PBEsol+DMFT run on MnSe (manganese(II) selenide) in P63/mmc, (11-20) surface plane, 7.5 Å slab (remark: not the ground state) finished: maximum long-time d-shell magnetic moment in the paramagnetic phase = 4.144 μ_B, largest equal-time local magnetic moment of any d shell = 4.221 μ_B
PBEsol+DMFT run on HfRhCoIn in I-4m2, iron on the rhodium site, 1-in-8 replacement finished: maximum long-time d-shell magnetic moment in the paramagnetic phase = 0.667 μ_B, largest equal-time local magnetic moment of any d shell = 1.796 μ_B